Computed values

Calculations on an O atom (bonded to 1 In and 3 Zn; 3.54 Å from the defect) at an O vacancy holding one H (charge +1; as H on metal; the missing O was bonded to 2 In and 2 Zn; nearest metals In at 2.2 Å, Zn at 2.3 Å, Zn at 3.2 Å, In at 3.3 Å and Ga at 3.5 Å) in low-density a-InGaZnO$_{4}$ model with ρ = 5.24 g·cm⁻³ with HSE06 on r2SCAN geometries (remark: such values missed their lab check; a learned potential made the glass; includes a lasting rearrangement of the glass; the sign means little, as η is near 1) yield a quadrupole coupling C_Q of ¹⁷O of -2.10 MHz.